First-principles data

Task: estimate the B3LYP-D4/C-PCM result for the intermediate in the aqueous oxidation of the Si-H bond of SiH(SiH3)(OH)-H (a cluster model of silicon) by HO2⁻ (3 further explicit waters, etchant at 1 mol/L, multistep oxidation; at this point: adduct).
Answer: length of the Si–H bond to the leaving group 1.498 angstrom

Q: What does ωB97X-D3(BJ) give for the formation of Si(CH3)3 and NH3 from SiH(CH3)3 and NH2 via gas-phase abstraction?
A: The Si–H bond distance (reacting bond, first reactant) is 1.49 angstrom, the first-reactant Mayer bond order for the Si–H bond that undergoes reaction is 0.94 and the Si Hirshfeld charge (first reactant) is 0.36 e.

Q: What does ωB97X-D3(BJ) give for the activated complex in the gas-phase protolytic reaction between SiHCl2OH and H2O that yields SiCl2(OH)2 and H2 (singlet PES)?
A: The breaking Si–H bond length is 1.67 angstrom, the Si-H Mayer bond order (breaking bond) is 0.59, the breaking H–O bond length is 1.14 angstrom, the H-O Mayer bond order (breaking bond) is 0.49, the r_Si–O (forming bond) is 1.81 angstrom and the forming-bond Si-O Mayer BO is 0.79.

Q: What does B3LYP-D4/C-PCM give for the second transition state in the aqueous oxidation of the Si-H bond of SiF3-H by H2O2 with NH3 (3 further explicit waters, etchant at 1 mol/L, its parts already together, multistep oxidation; at this point: Si-O forms)?
A: The length of the Si–H bond to the leaving group is 1.475 angstrom, the imag. freq. (abs. value) is 56 1/cm, the length of the partially formed Si-O bond is 2.751 angstrom and the bond angle between the attacking and departing groups is 75 deg.